Computed values

crystal; case; theory; remark; result
polar Pca2₁ HfO₂ containing Er on 6.25% of cation sites together with compensating O-site vacancies on 1.56% of O sites; (001) film, +2% biaxial strain, Hf₃₀Er₂O₆₃ SQS cell, single domain, axis 1 = long axis, axis 3 ∥ P (fluorite reference); r2SCAN; not checked against measurements; "elastic constant C11 208 GPa; elastic constant C22 361 GPa; elastic constant C33 355 GPa; elastic constant C23 105 GPa; elastic constant C13 55 GPa; elastic constant C12 61 GPa"
Er-substituted wurtzite AlN (16.7% cation-site substitution); zero stress, one Al₄₀Er₈N₄₈ special quasirandom structure (SQS), single-domain; r²SCAN+rVV10; not checked against measurements; "elastic constant C11 324 GPa; elastic constant C12 140 GPa; elastic constant C13 120 GPa; elastic constant C33 293 GPa; elastic constant C44 99 GPa"
wurtzite GaN with B on 8.33% of the cation sites; (0001) film at 0% biaxial strain, one quasi-random Ga44B4N48 cell, single domain; r2SCAN; not checked against measurements; "elastic constant C11 381 GPa; elastic constant C12 136 GPa; elastic constant C13 100 GPa; elastic constant C33 410 GPa; elastic constant C44 105 GPa"
polar Pca2₁ HfO₂ containing Ca on 3.12% of cation sites together with compensating O-site vacancies on 1.56% of O sites; (111) film, 0% biaxial strain, Hf₃₁CaO₆₃ SQS cell, single domain, axis 1 = long axis, axis 3 ∥ P (fluorite reference); r²SCAN+rVV10; not checked against measurements; "elastic constant C11 394 GPa; elastic constant C22 400 GPa; elastic constant C33 397 GPa; elastic constant C23 131 GPa; elastic constant C13 120 GPa; elastic constant C12 153 GPa"
wz-AlN containing Mg and Hf at overall cation-site fractions of 25% and 25%, with both dopants limited to every other (0001) cation layer; Al₂₄Mg₁₂Hf₁₂N₄₈ supercell, zero stress, monodomain; r²SCAN+rVV10; not checked against measurements; "elastic constant C11 276 GPa; elastic constant C12 121 GPa; elastic constant C13 120 GPa; elastic constant C33 198 GPa; elastic constant C44 79 GPa"
La–Ce co-doped polar o-phase HfO₂ (Pca2_1) with La on 6.25% and Ce on 3.12% of cation sites, compensated by vacancies on 1.56% of O sites; zero stress, single Hf₂₉La₂CeO₆₃ SQS, single domain, axis 1 ∥ long axis, axis 3 ∥ P (fluorite reference); r²SCAN+rVV10; not checked against measurements; "elastic constant C11 363 GPa; elastic constant C22 373 GPa; elastic constant C33 377 GPa; elastic constant C23 130 GPa; elastic constant C13 116 GPa; elastic constant C12 142 GPa"
polar orthorhombic (Pca21) Hf0.5Zr0.5O2 with Tb on 12.5% of the cation sites and compensating vacancies on 3.12% of the O sites; stress-free, one quasi-random Hf14Zr14Tb4O62 cell, single domain, axis 1 the long one and 3 along the polarization as counted from fluorite; PBEsol; not checked against measurements; "elastic constant C11 318 GPa; elastic constant C22 364 GPa; elastic constant C33 367 GPa; elastic constant C23 130 GPa; elastic constant C13 114 GPa; elastic constant C12 141 GPa"
wurtzite GaN co-doped with Ca (8.33% of cation sites) and Ta (4.17% of cation sites); zero stress, one Ga₄₂Ca₄Ta₂N₄₈ special quasirandom structure (SQS), single-domain; r2SCAN; not checked against measurements; "elastic constant C11 305 GPa; elastic constant C12 126 GPa; elastic constant C13 106 GPa; elastic constant C33 310 GPa; elastic constant C44 83 GPa"
polar Pca2₁ HfO₂ containing Mn on 3.12% of cation sites together with compensating O-site vacancies on 1.56% of O sites; zero stress, single Hf₃₁MnO₆₃ SQS, single domain, axis 1 ∥ long axis, axis 3 ∥ P (fluorite reference); r2SCAN; not checked against measurements; "elastic constant C11 373 GPa; elastic constant C22 399 GPa; elastic constant C33 400 GPa; elastic constant C23 130 GPa; elastic constant C13 110 GPa; elastic constant C12 141 GPa"
wurtzite GaN co-doped with Zn (8.33% of cation sites) and Ta (4.17% of cation sites); zero stress, one Ga₄₂Zn₄Ta₂N₄₈ special quasirandom structure (SQS), single-domain; r²SCAN+rVV10; not checked against measurements; "elastic constant C11 341 GPa; elastic constant C12 135 GPa; elastic constant C13 104 GPa; elastic constant C33 370 GPa; elastic constant C44 89 GPa"
polar orthorhombic (Pca21) ZrO2; (011) film at 0% biaxial strain, single domain, axis 1 the long one and 3 along the polarization as counted from fluorite; r²SCAN+rVV10; not checked against measurements; "elastic constant C11 379 GPa; elastic constant C22 389 GPa; elastic constant C33 375 GPa; elastic constant C23 126 GPa; elastic constant C13 111 GPa; elastic constant C12 148 GPa"
Hf/C co-substituted wurtzite AlN (2.08% of cation sites Hf, 2.08% of anion sites C); zero stress, one Al₄₇HfCN₄₇ special quasirandom structure (SQS), single-domain; PBEsol; not checked against measurements; "elastic constant C11 371 GPa; elastic constant C12 140 GPa; elastic constant C13 108 GPa; elastic constant C33 339 GPa; elastic constant C44 111 GPa"
wurtzite AlN with La on 16.7% of the cation sites, with the dopants confined to every second basal plane; stress-free, Al40La8N48 cell, single domain; PBEsol; not checked against measurements; "elastic constant C11 261 GPa; elastic constant C12 115 GPa; elastic constant C13 100 GPa; elastic constant C33 294 GPa; elastic constant C44 59 GPa"
wurtzite AlN co-doped with Zn (25% of cation sites) and W (8.33% of cation sites); zero stress, one Al₃₂Zn₁₂W₄N₄₈ special quasirandom structure (SQS), single-domain; r2SCAN; "not checked against measurements; the gap is narrow, which makes responses unsure"; "elastic constant C11 308 GPa; elastic constant C12 120 GPa; elastic constant C13 101 GPa; elastic constant C33 306 GPa; elastic constant C44 88 GPa"
wurtzite AlN co-doped with Zn (12.5% of cation sites) and Si (12.5% of cation sites); zero stress, one Al₃₆Zn₆Si₆N₄₈ special quasirandom structure (SQS), single-domain; r²SCAN+rVV10; not checked against measurements; "elastic constant C11 389 GPa; elastic constant C12 138 GPa; elastic constant C13 107 GPa; elastic constant C33 383 GPa; elastic constant C44 112 GPa"
C-alloyed polar Pca2₁ HfO₂ with C on 6.25% of cation sites; zero stress, single Hf₃₀C₂O₆₄ SQS, single domain, axis 1 ∥ long axis, axis 3 ∥ P (fluorite reference); LDA; not checked against measurements; "elastic constant C11 387 GPa; elastic constant C22 378 GPa; elastic constant C33 392 GPa; elastic constant C23 134 GPa; elastic constant C13 131 GPa; elastic constant C12 148 GPa"
wurtzite GaN co-doped with Ca (25% of cation sites) and Ta (12.5% of cation sites); zero stress, one Ga₃₀Ca₁₂Ta₆N₄₈ special quasirandom structure (SQS), single-domain; r²SCAN+rVV10; not checked against measurements; "elastic constant C11 206 GPa; elastic constant C12 98 GPa; elastic constant C13 85 GPa; elastic constant C33 154 GPa; elastic constant C44 43 GPa"
polar Pca2₁ Hf₀.₂₅Zr₀.₇₅O₂ containing Ca on 3.12% of cation sites together with compensating O-site vacancies on 1.56% of O sites; zero stress, single Zr₂₄Hf₇CaO₆₃ SQS, single domain, axis 1 ∥ long axis, axis 3 ∥ P (fluorite reference); r²SCAN+rVV10; not checked against measurements; "elastic constant C11 370 GPa; elastic constant C22 379 GPa; elastic constant C33 376 GPa; elastic constant C23 126 GPa; elastic constant C13 115 GPa; elastic constant C12 147 GPa"
polar orthorhombic (Pca21) Hf0.5Zr0.5O2 with Cr on 12.5% of the cation sites and compensating vacancies on 3.12% of the O sites; stress-free, one quasi-random Hf14Zr14Cr4O62 cell, single domain, axis 1 the long one and 3 along the polarization as counted from fluorite; LDA; not checked against measurements; "elastic constant C11 347 GPa; elastic constant C22 377 GPa; elastic constant C33 351 GPa; elastic constant C23 132 GPa; elastic constant C13 118 GPa; elastic constant C12 151 GPa"
polar orthorhombic (Pca21) HfO2 with Co on 6.25% of the cation sites and compensating vacancies on 3.12% of the O sites; stress-free, one quasi-random Hf30Co2O62 cell, single domain, axis 1 the long one and 3 along the polarization as counted from fluorite; HSE06; not checked against measurements; "elastic constant C11 334 GPa; elastic constant C22 385 GPa; elastic constant C33 395 GPa; elastic constant C23 126 GPa; elastic constant C13 98 GPa; elastic constant C12 124 GPa"
La–Ti co-doped polar o-phase HfO₂ (Pca2_1) with La on 12.5% and Ti on 6.25% of cation sites, compensated by vacancies on 3.12% of O sites; zero stress, single Hf₂₆La₄Ti₂O₆₂ SQS, single domain, axis 1 ∥ long axis, axis 3 ∥ P (fluorite reference); PBEsol; "not checked against measurements; the polar phase is strongly distorted"; "elastic constant C11 249 GPa; elastic constant C22 338 GPa; elastic constant C33 324 GPa; elastic constant C23 130 GPa; elastic constant C13 75 GPa; elastic constant C12 118 GPa"
polar orthorhombic (Pca2_1) ZrO₂, Ca on 3.12% of cation sites, compensating O vacancies on 1.56% of O sites, uncompensated O vacancies on 1.56% of O sites; zero stress, single Zr₃₁CaO₆₂ SQS, single domain, axis 1 ∥ long axis, axis 3 ∥ P (fluorite reference); PBEsol; not checked against measurements; "elastic constant C11 347 GPa; elastic constant C22 354 GPa; elastic constant C33 349 GPa; elastic constant C23 123 GPa; elastic constant C13 115 GPa; elastic constant C12 143 GPa"
polar orthorhombic (Pca21) HfO2 with Si on 6.25% of the cation sites; (001) film at -3% biaxial strain, one quasi-random Hf30Si2O64 cell, single domain, axis 1 the long one and 3 along the polarization as counted from fluorite; PBEsol; not checked against measurements; "elastic constant C11 456 GPa; elastic constant C22 374 GPa; elastic constant C33 372 GPa; elastic constant C23 160 GPa; elastic constant C13 140 GPa; elastic constant C12 206 GPa"
polar Pca2₁ Hf₀.₅Zr₀.₅O₂ containing Ga on 6.25% of cation sites together with compensating O-site vacancies on 1.56% of O sites; (001) film, +2% biaxial strain, Hf₁₅Zr₁₅Ga₂O₆₃ SQS cell, single domain, axis 1 = long axis, axis 3 ∥ P (fluorite reference); LDA; not checked against measurements; "elastic constant C11 280 GPa; elastic constant C22 364 GPa; elastic constant C33 361 GPa; elastic constant C23 122 GPa; elastic constant C13 97 GPa; elastic constant C12 92 GPa"